Calculated properties

* ErFe2B2 in I4/mmm, (001) surface: learned potential, on a structure that it relaxed and DFT didn't ΔE_H* (MLFF energy and relaxation, not DFT-relaxed) -0.73 eV, ΔE_N* (MLFF energy and relaxation, not DFT-relaxed) -1.13 eV, ΔE_H* − ΔE_N* (ML potential, geometry relaxed by the same potential and not by DFT) 0.40 eV
* (11$\bar{2}$1)-oriented InPtSc surface in P$\bar{6}$2m, No. 189: learned potential, on a structure that it relaxed and DFT didn't ΔE_H* (MLFF energy and relaxation, not DFT-relaxed) -0.53 eV, E$_{ads}$ of CH$_3$ (MLIP energy and geometry, no DFT relaxation) 0.32 eV, H adsorption energy minus CH$_3$ adsorption energy from a machine-learned potential (geometry optimised with that potential, not DFT) -0.84 eV
* (31$\bar{2}$)-oriented Zn$_4$Cu$_5$Ni$_2$ surface in C2/m, No. 12: learned potential, on a structure that it relaxed and DFT didn't ΔE_H* (MLFF energy and relaxation, not DFT-relaxed) -0.45 eV, E$_{ads}$ of CH$_3$ (MLIP energy and geometry, no DFT relaxation) 0.73 eV, H adsorption energy minus CH$_3$ adsorption energy from a machine-learned potential (geometry optimised with that potential, not DFT) -1.18 eV
* (102)-oriented CuTbSb$_2$ surface in P4/nmm, No. 129: learned potential, on a structure that it relaxed and DFT didn't ΔE_H* (MLFF energy and relaxation, not DFT-relaxed) -0.22 eV, E$_{ads}$ of CH$_3$ (MLIP energy and geometry, no DFT relaxation) 0.42 eV, H adsorption energy minus CH$_3$ adsorption energy from a machine-learned potential (geometry optimised with that potential, not DFT) -0.64 eV
* (110)-oriented FeN surface in F$\bar{4}$3m, No. 216: learned potential, on a structure that it relaxed and DFT didn't ΔE_H* (MLFF energy and relaxation, not DFT-relaxed) -0.88 eV, ΔE_O* (MLFF energy and relaxation, not DFT-relaxed) 1.16 eV, ΔE_H* − ΔE_O* (ML potential, geometry relaxed by the same potential and not by DFT) -2.04 eV
* (0001)-oriented GaCu$_5$ surface in P$\bar{6}$2m, No. 189: learned potential, on a structure that it relaxed and DFT didn't ΔE_H* (MLFF energy and relaxation, not DFT-relaxed) -0.32 eV, E$_{ads}$ of CH$_3$ (MLIP energy and geometry, no DFT relaxation) 0.78 eV, H adsorption energy minus CH$_3$ adsorption energy from a machine-learned potential (geometry optimised with that potential, not DFT) -1.10 eV